Y4Si3 [I-43d, #220], neutral yttrium vacancy, 28-atom cell by BEEF-vdW → density of states N(E) averaged over approximately EF ± 0.4 eV 0.552 states/eV per atom
MgCdHg2Se4 [I-42m, #121] by r²SCAN → cell length a 6.127 Å, c-axis length 12.15 Å
Nb3Rh [Pm-3n, #223], substitutional arsenic on the rhodium site, 1 in 8 by GGA-PBEsol → density of states N(E) averaged over approximately EF ± 0.4 eV 0.883 states/eV per atom
(110) Pd2CuAl3 surface [P4/mmm, #123], 8.6 Å film by r²SCAN → surface formation energy 1.24 J/m²